Calculated properties

formula & case & method & remark & Hf-177 isotropic HFCC [MHz] & ¹⁷⁷Hf anisotropic hyperfine parameter b (A∥ = a + 2b) [MHz] \\
\hline
monoclinic hafnium oxide & lanthanum–fluorine defect pair ($\mathrm{La_{Hf}}$–$\mathrm{F_{O}}$), charge +1, spin 1/2, on the O site with 3 Hf at a mean 2.08 Å, about C1 symmetry, nucleus: Hf with 7 O at 2.03 to 2.23 Å, 3.11 Å from the atom with the most spin & HSE06 hybrid DFT & the isotropic part lacks core polarization & -7.44 & -0.34 \\